Computed values

CdTe in F-43m, cubic, in tension along [100], other stresses relaxed | r2SCAN meta-GGA (remark: past the first instability in r2SCAN) | length of the most stretched Cd–Te bond at 32.5% tensile strain 3.025 Å | length of the most stretched Cd–Te bond at 35% tensile strain 3.048 Å | length of the most stretched Cd–Te bond at 37.5% tensile strain 3.072 Å | length of the most stretched Cd–Te bond at 40% tensile strain 3.096 Å | length of the most stretched Cd–Te bond at 42.5% tensile strain 3.116 Å | length of the most stretched Cd–Te bond at 45% tensile strain 3.133 Å